Computed values

1. cubic GaAs, N interstitial defect, net spin 1 μB at charge 0 and 0 μB at charge -1: DD-r2SCAN ε(0/1−) − Ev 0.94 eV, Ec − ε(0/1−) 0.41 eV
2. amorphous Ga-Zn-O with Ga:Zn = 1:1, O atom (bonded to 2 Ga and 1 Zn at 1.82 to 2.04 Å), defect-free, quenched sample 7: r2SCAN with semicore states (remark: such values missed their lab check; a learned potential made the glass; the sign means little, as η is near 1) C_Q (e²qQ/h) of ¹⁷O 5.64 MHz
3. sublimation 1/2 Hf2(acac)2(OiPr)6(s) → HfC14H28O5(g), molecular crystal, space group P-1, 1 formula unit per primitive cell, hypothetical packing copied from the Zr analogue: r2SCAN+rVV10//rev-vdW-DF2 (remark: the same calculation in rev-vdW-DF2 missed its lab check on differences between like compounds) energy of sublimation in the static-lattice approximation 192.8 kJ mol⁻¹, solid-to-gas enthalpy change at 298 K 189.0 kJ mol⁻¹
4. hydrogen interstitial defect in amorphous In-Ga-Zn oxide of metal composition In:Ga:Zn = 1:1:2, 162-atom sample no. 5, Fermi level at the conduction band minimum, against ½H2: HISS (remark: a learned potential made the glass; not checked against measurements) defect formation energy at the lowest-energy site (q = -1, OH beside two trapped electrons) 0.41 eV
5. Cr adatom (single, isolated) on monolayer h-BN: r2SCAN+rVV10 nearest-neighbor N distance at the lowest-energy site 2.64 Å, height above the topmost atom of the clean surface at the most stable adsorption site 2.66 Å, net Bader charge at the lowest-energy adsorption site 0.10 e, adatom local spin magnetic moment, magnitude, by Hirshfeld analysis at the energetically most favorable site 5.65 μ_B
6. N on Si's site near the interface of pseudomorphic Si0.75Ge0.25 on Si(001), 7.2 Å into the Si from interface 1, at a site bonded to 4 Si: r2SCAN (remark: one site in one model; the same calculation in HSE06 missed its lab check) energy of the 0/-1 transition level relative to the valence-band edge of Si0.75Ge0.25 0.41 eV
7. intermediate in the aqueous oxidation of the Si-Si bond of SiH-Si at a corner of a ten-atom cage cut from silicon and capped with H, as on a (111) face (a cluster model of silicon) by peracetic acid with HF, 3 further explicit waters, etchant at 1 mol/L, its parts already together, multistep oxidation; at this point: adduct: ωB97M-V/SMD//B3LYP-D4 Wiberg bond index of the Si–Si bond to the leaving group 0.92, q_IAO(central Si) 0.35 e, IAO partial charge of the leaving silicon atom 0.20 e, Wiberg bond index of the newly formed Si–O bond 0.33
8. wurtzite AlN, Sr substitutional on Al, net spin 1 μB at charge 0 and 0 μB at charge -1: HISS (remark: such values missed their lab check) vertical photoluminescence energy for electron capture at charge 0 3.91 eV, optical ionization energy (vertical) for electron detrapping from charge -1 5.79 eV, Eem for hole capture at q = -1 (vertical, if radiative) 0.83 eV, vertical photoionisation energy for hole release from charge state 0 2.71 eV
9. amorphous form of In2O3, O atom (bonded to 4 In; 3.47 Å from the defect) at two interstitial H from a split H2 (charge 0; as one H on metal and a hydroxyl; the metals nearest to either H are In at 1.7 Å, In at 2.7 Å, In at 2.8 Å, In at 2.9 Å and In at 3.2 Å): LAK on r2SCAN geometries (remark: such values missed their lab check; a learned potential made the glass; includes a lasting rearrangement of the glass) C_Q (e²qQ/h) of ¹⁷O -1.77 MHz
10. amorphous Zr2Al2O7 network, one Kr atom, at one cell's lowest site, centred 2.4 Å from the nearest atom of the undisturbed glass, closest contact Kr to O 2.73 Å: r2SCAN on r2SCAN+rVV10 geometries (remark: not checked against measurements; a learned potential made the glass; bonds of the glass change) energy of solution from the gas phase (negative if energetically favourable) 2.06 eV
11. 3C-SiC:Ti (F-43m, [Ti] = 1.5×10²¹ cm⁻³, 3.12% of Si sites), periodic array of neutral dopants, at the undoped r2SCAN lattice, no spin-orbit coupling: HSE06 on r2SCAN geometries (remark: not checked against measurements) number of free carriers per dopant atom in the host bands 0.00, calculated intrinsic band gap of the host material 2.223 eV, calculated HOMO–LUMO gap of the doped supercell over the sampled k-points 2.325 eV
12. bare ruthenium (0001) substrate, band of the symmetric Ru-F stretch of F bonded to three Ru (3 modes per cell) at the reacting site after the step WF4* → WF3* + F* (earlier: WF6 dissociates at its bond to F, then the fragment gives F to the face), 1.0 nm² cell: rev-vdW-DF2 (remark: the product may have lower forms) average length of the stretching bonds 2.250 Å